Crystal  Space group  Case  Method  Calculated band gap [eV]
AlCa2NbO6  P21/c, #14  -  HISS  6.0
ordered ZnSe0.2Te0.8  I-4m2, #119  -  HISS  2.4
Au3SbBi2  Cmcm  -  DFT-HSE06  0.0
La3RuSn  P21/m, #11  (010)-oriented surface, thickness t = 10.9 Å  EV93  0.0
theta-CuGa2  P4/mmm  (001) surface, 5.8 Å film  r²SCAN+D3(BJ)  0.0
Ga2Mn5Zn  I4/mmm, #139  (100)-oriented surface, thickness t = 5.6 Å  DFT-HSE06  0.0
Cs3RbBa4As2Sb2  I4mm  -  evGW0@r²SCAN  1.6
In6AsSb5  Amm2  (010) surface, 8.9 Å film  DFT-HSE06  0.0